- Cd2HgS2Te (space group P3m1), Cl dopant on a S site (next to 3 Cd and 1 Hg), 1 in 8: PBEsol substitution energy E_sub 0.22 eV
- B20 CoSi, Zn dopant on a Si site, 1 in 16: PBE (remark: doubtful: it includes the strain energy of another functional's geometry) substitution energy E_sub 1.19 eV
- Ta2O5 (space group Cmmm), Sn dopant on a Ta site, 1 in 8: PBEsol (remark: doubtful: it includes the strain energy of another functional's geometry) substitution energy E_sub 6.91 eV
- BaCu2As2 (space group I4/mmm), Sn dopant on an As site, 1 in 10: PBEsol substitution energy E_sub 0.48 eV